We ran DFT (PBEsol) on the (11-20) surface of Mg2CdZnO4 (space group P3m1) (8.3 Å film) and found that its E_vac − E_CBM is 4.08 eV.

We ran HSE06@PBE on a substitutional Se impurity at the Te site (Se_Te) (site 1 of 3) in a sheet of BiSb3S3Te3 (substitution level 1/6) (remark: doubtful) and found that its E_vac − E_CBM is 4.00 eV.

When a (100)-oriented surface of LiAg3Cl4 (lithium silver chloride) (space group C2/m) (19.1 Å thin film) is calculated with DFT (PBE), the E_vac − E_CBM is 4.41 eV.

When a 2D slab of GeSb2SeTe3 (space group R3m) (layer number N = 1) is calculated with hybrid DFT (HSE06) (remark: doubtful), the E_vac − E_CBM is 4.80 eV.